r²SCAN run on non-crystalline In–Ga–Zn oxide with [In]:[Ga]:[Zn] = 1:2:1, In atom (bonded to 5 O; to 6 O without the defect; 3.94 Å from the defect) at an O vacancy holding one H (charge -1; as H on metal; the missing O was bonded to 1 In, 2 Ga and 1 Zn; nearest metals Zn at 1.8 Å, In at 2.2 Å, Ga at 2.4 Å, Ga at 3.1 Å and Zn at 3.4 Å) (remark: such values missed their lab check, which had only other elements; a learned potential made the glass; it may ionize in a larger cell; metals trap two of the electrons, and in HSE06 such forms are almost never as stable as charge +1; the sign means little, as η is near 1) finished: quadrupole coupling C_Q of ¹¹⁵In = -239 MHz, field-gradient asymmetry η = 0.99
RPBE//rev-vdW-DF2 run on reaction acac* → CH3C(CH)O* + CH3CO* on Ru(10-15), acac: acetylacetonate (remark: not checked against measurements) finished: reaction energy (each species adsorbed separately) = 0.31 eV
scalar-relativistic MP2 run on pair of neutral As and Hf atoms in vacuum, lowest potential curve found, separated-atom asymptote set to zero (remark: not checked against measurements; lacks spin-orbit coupling, which matters here) finished: interaction energy (1 Å apart) = 181.3 eV, interaction energy (1.1 Å apart) = 114.4 eV, interaction energy (1.2 Å apart) = 72.82 eV, interaction energy (1.4 Å apart) = 30.01 eV, interaction energy (1.5 Å apart) = 18.43 eV, interaction energy (1.6 Å apart) = 10.55 eV
r²SCAN+rVV10 run on H2S adsorbed at the fluorinated (10-10) face of wurtzite ZnO, 11.9 F per square nanometre, 0.75 intact molecules per nm² (remark: not checked against measurements; the surface is metastable, as it has a lower form; a bond of the surface opens) finished: adsorption energy (negative if bound) = -0.85 eV
r²SCAN run on amorphous In-Ga-Zn oxide (In:Ga:Zn = 4:1:1), O atom (bonded to 3 In and 1 Zn; 2.68 Å from the defect) at interstitial H (charge -1; as H on metal; nearest metals In at 1.9 Å, Zn at 2.0 Å, In at 2.0 Å, Ga at 3.2 Å and In at 3.5 Å) (remark: such values missed their lab check; a learned potential made the glass; usually not the lowest form at this charge) finished: quadrupole coupling C_Q of ¹⁷O = 2.65 MHz, field-gradient asymmetry η = 0.26
ωB97X-D3(BJ) run on gaseous Si(O)HBr⁻, doublet, anion of: bromohydridooxosilicon finished: Si-O distance = 1.552 Å, Si-H distance = 1.523 Å, Si-Br distance = 2.376 Å, Br-Si-H angle = 97 degrees, Br-Si-O angle = 115 degrees, H-Si-O angle = 117 degrees
HISS run on In0.5Al0.5As grown pseudomorphically on In0.5Ga0.5As(001), heterointerface 2 (remark: the alloy is an ordered stand-in; the same calculation in HSE06 missed its lab check) finished: valence band offset (VBM of In0.5Ga0.5As less that of In0.5Al0.5As) = 0.24 eV
r²SCAN+rVV10 run on antipolar o-HfO2 (Pbca) with uncompensated V_O on 3.12% of O sites, no applied stress or strain, modeled with a Hf32O62 cell (remark: not checked against measurements) finished: energy relative to the polar Pca21 phase = -19.8 meV per formula unit
PBEsol on HSE06 geometries run on AlN, carbon interstitial, charge 0, spin 1, about Cs symmetry, nucleus: Al with 3 N at 1.86 to 1.87 Å and 1 C at 1.91 Å, 1.91 Å from the atom with the most spin, mean of 2 alike (remark: the ground state is unsure) finished: quadrupole coupling eQVzz/h of ²⁷Al = 5.41 MHz, net spin on the atom (in its Voronoi cell) = 0.083 electrons
GGA-PBEsol run on Si(001)-(2×1) slab with the remaining surface sites passivated by hydrogen, band of the twist of GeH2 bonded to two Si (mixed with the wag of GeH2 bonded to two Si; one mode per cell) at the reacting site before the step Cl* + H* → HCl(g) (with both atoms from the first of two neighbouring top atoms that aren't dimerised (SiH-Cl and GeH-H); each site atom also has an outer H), computational cell 2.4 nm² in area (remark: not checked against measurements) finished: infrared intensity (per cell, field normal to the surface) = 0.0 km/mol
HSE06+D3(BJ)//r²SCAN+rVV10 run on 6-atom tin nucleus on the surface of monolayer WSe2, without surface reaction (remark: the same calculation in r2SCAN+rVV10 missed its lab check; the flat form isn't level) finished: energy of the heaped or upright form less the flat-lying form = -0.63 eV
GGA-PBEsol run on polar orthorhombic (Pca21) ZrO2 with La on 6.25% of the cation sites and Mo on 3.12% of the cation sites, stress-free, one quasi-random Zr29La2MoO64 cell, single domain, axis 1 the long one and 3 along the polarization as counted from fluorite (remark: not checked against measurements) finished: elastic constant C44 = 76 GPa, elastic constant C55 = 70 GPa, elastic constant C66 = 104 GPa
ωB97M-V/SMD//B3LYP-D4 with 12 explicit outer waters run on the aqueous equilibrium [B(OH)3] + H3PO4 ⇌ [B(H2PO4)(OH)2(H2O)], ligand, in any protonation state: phosphate (remark: not checked against measurements, and ωB97M-V/SMD's mean absolute error on binding constants is 1.8 log units) finished: log10 of the equilibrium constant at 25 °C = -1.2, standard Gibbs energy of reaction at 25 °C = 6.6 kJ/mol
r²SCAN+rVV10//rev-vdW-DF2 run on SiH3OC(CH3)(CHC(CH3)(O)) adsorbed on Mo(321) (remark: the same calculation in rev-vdW-DF2 missed its lab check; a lower, chelated state may have been missed; some starts fell apart, so it may be short-lived) finished: adsorption energy (negative if bound) = -4.79 eV, formation energy (against CH4(g), H2O(g), SiH4(g) and H2(g)) = 1.05 eV
harmonic transition-state theory on optB88-vdW//rev-vdW-DF2 run on SiCl4(ads) → SiCl3(ads) + Cl(ads) on Si-terminated PtSi(011) (axes b < a < c) (remark: the same calculation in rev-vdW-DF2 missed its lab check on barriers) finished: log10 of the forward rate constant in s⁻¹ (200 °C) = 6.6, log10 of the forward rate constant in s⁻¹ (300 °C) = 7.6, log10 of the forward rate constant in s⁻¹ (400 °C) = 8.3, log10 of the backward rate constant in s⁻¹ (300 °C, per site at unit coverages) = -5.0, log10 of the reaction probability per collision from the gas (300 °C) = -4.0
harmonic transition-state theory on optB88-vdW//rev-vdW-DF2 run on N2* → 2 N* on Co/Si-terminated CoSi(100) (remark: the same calculation in rev-vdW-DF2 missed its lab check on barriers) finished: log10 of the forward rate constant in s⁻¹ (200 °C) = -15.5, log10 of the forward rate constant in s⁻¹ (300 °C) = -10.8, log10 of the forward rate constant in s⁻¹ (400 °C) = -7.4, log10 of the backward rate constant in s⁻¹ (300 °C, per site at unit coverages) = -2.9, log10 of the reaction probability per collision from the gas (300 °C) = -18.0
PBEsol + Landauer transport run on asymmetric 68° grain boundary (6 1 -13)/(-6 5 -7) in D022 Al3Ti (remark: the same calculation in r2SCAN missed its lab check on pure metals' clean boundaries) finished: specific resistance = 2.39 fΩ m², mean electron reflection probability (incident from the (6 1 -13) grain) = 56.3 %, mean electron reflection probability (incident from the (-6 5 -7) grain) = 54.3 %, Landauer conductance per area = 0.2318 ×10¹⁵ S/m²
r²SCAN run on GaAs, substitutional manganese impurity at the gallium site, spin-polarized, total moment 4 μB at charge state 0 and 5 μB at charge state -1 (remark: depends on the cell's size; such values missed their lab check) finished: emission width at 0 K (electron capture at charge 0) = 0.08 eV, emission width at 0 K (hole capture at charge -1) = 0.07 eV
DD-r²SCAN run on zinc-blende SiGe in F-43m, interstitial Fe, an ordered alloy, in its lowest form at each charge (remark: not checked against measurements) finished: relaxation volume (charge +1, Fermi level at the valence band top) = 6.6 Å³, relaxation volume (charge +1, Fermi level at the conduction band bottom) = 4.0 Å³, slope of the formation energy with tensile biaxial strain in the (001) plane (charge +1, Fermi level at the valence band top) = -46 meV/%, slope of the formation energy with tensile strain under uniaxial stress along [110] (charge +1, Fermi level at the valence band top, minimum over orientations) = -26 meV/%, slope of the formation energy with tensile strain under uniaxial stress along [110] (charge +1, Fermi level at the valence band top, maximum over orientations) = -19 meV/%
optB88-vdW//rev-vdW-DF2 run on TiN adsorbed on N/Ti-terminated TiN(100) (remark: the same calculation in rev-vdW-DF2 missed its lab check) finished: formation energy (against Ti(s), NH3(g) and H2(g)) = 0.85 eV
transition-state theory on rev-vdW-DF2//r²SCAN+rVV10 run on methylated amorphous SiO2 (a model of SiOCH), with 2.8 Si-CH3 and 1.4 OH per nm², carrying the product of O-H* + Ru(dmbd)(CO)3 → O-Ru(CO)3(dmbd·H)*, reaction Ru(CO)3(dmbd·H)* + H2 → RuH(CO)3* + dmbd·H2, 1.45 nm² cell, gas at 10 Pa (remark: not checked against measurements; one patch of a glass that a learned potential made; the slab may have a lower form) finished: Arrhenius activation energy of desorption of the gaseous product (250 °C) = 0.63 eV, log10 of the rate constant of desorption of the gaseous product in s⁻¹ (250 °C) = 11.2
r²SCAN + a Boltzmann size-effect model run on Mg in Im-3m, monocrystalline with (110) top facet, current flow along [1-11], zero surface specularity (remark: the phonons aren't converged; the lattice has imaginary phonons at 295 K in one or more functionals) finished: thin-film resistivity at 295 K (5 nm thick) = 13.5 μΩ cm, thin-film resistivity at 295 K (10 nm thick) = 10.1 μΩ cm, thin-film resistivity at 295 K (20 nm thick) = 8.11 μΩ cm
LAK on r²SCAN geometries run on silicon (space group Fd-3m) substitutionally doped with bismuth to 3.9×10²⁰ atoms/cm³ (0.781 atomic percent), periodic dopants in charge state q = 0, undoped lattice parameters from r2SCAN, w/o SOC (remark: not checked against measurements) finished: Fermi level above the conduction band edge = 0.148 eV
HSE06 on r²SCAN geometries run on amorphous Ga-Zn oxide (Ga:Zn = 5:1), O atom (neighbours Ga at 1.90 Å (which has 4 O), Ga at 1.90 Å (5 O), Ga at 2.12 Å (5 O), Zn at 2.14 Å (4 O); 3.09 Å from the defect) at an O vacancy (charge +2; the missing O was bonded to 3 Ga and 1 Zn; nearest metals Ga at 2.1 Å, Ga at 2.3 Å, Ga at 2.8 Å, Zn at 2.9 Å and Ga at 3.1 Å) (remark: such values missed their lab check; a learned potential made the glass; includes a lasting rearrangement of the glass) finished: quadrupole coupling C_Q of ¹⁷O = 3.72 MHz, field-gradient asymmetry η = 0.54
HSE06 run on GaN(1-100)–Si3N4 interface structure, Si atom (bonded to 1 H at 1.46 Å and 3 N at 1.74 to 1.79 Å; 5.0 Å into the amorphous Si3N4 from the interface) in a stack (remark: one small model of the interface) finished: intrinsic-atomic-orbital (IAO) charge of Si (ground state) = 1.25 e
B2GP-PLYP-D3(BJ)//ωB97X-D3(BJ) run on the gas-phase dissociative ionization e⁻ + CH2FCHF → C2H3F⁺ + F + 2 e⁻, parent molecule: 1,2-difluoroethyl radical (remark: not checked against measurements) finished: thermochemical threshold energy at 0 K = 12.07 eV
r²SCAN with semicore states run on non-crystalline In–Ga–Zn oxide with [In]:[Ga]:[Zn] = 3:1:2, O atom (bonded to 3 In and 1 Zn at 1.96 to 2.18 Å), quenched, defect-free, sample ID 1 (remark: such values missed their lab check; a learned potential made the glass) finished: quadrupole coupling C_Q of ¹⁷O = 3.25 MHz
RPBE on rescaled r²SCAN geometries run on RhSi in Pnma, N trapped at a vacancy of Si, N with 2 Si and 3 Rh neighbors, including Si vacancy formation, chemical potentials from gaseous N2 for N and the pure element for Si (remark: not checked against measurements) finished: solution energy (without zero-point energy) = 4.19 eV, solution energy (with zero-point energy from r2SCAN) = 4.19 eV
B3LYP-D4/C-PCM run on intermediate in the aqueous cleavage of the Si-F bond of Si(OH)3-F by OH⁻, 3 further explicit waters, etchant at 1 mol/L, associative path; at this point: adduct finished: Si-F distance (bond to the leaving group) = 1.770 Å
r²SCAN+rVV10 run on clean GaN (10-10), reaction SiH4(g) → SiH3* + H* (dissociative adsorption; SiH3 goes to the N atom and H to the Ga atom) at two bonded surface atoms (bare Ga and bare N), slab model with a 1.32 nm² lateral cell finished: Bader charge of the reacting Ga atom at the transition state = 1.61 e, Bader charge of the reacting N atom at the transition state = -1.67 e, Bader charge of the reacting Si atom at the transition state = 2.77 e, Bader charge of the reacting H atom at the transition state = -0.67 e
ωB97M-V/SMD//B3LYP-D4 run on In–P bond cleavage in In(OH)2(H2O)-PH2 (a cluster model of InP) by HF in aqueous solution, no further explicit waters, etchant at 1 mol/L, a path on which the metal first binds the new group (remark: this method missed its lab check; includes the metal's uptake of water; the metal may hold too few waters) finished: Gibbs energy of the product complex relative to the separated reactants (25 °C) = 3.6 kJ/mol
ωB97M-V//ωB97X-D3(BJ) run on gas-phase dissociation InH(OMe)2⁻ → InH(OMe) + OCH3⁻ (remark: not checked against measurements) finished: dissociation energy at 0 K = 2.64 eV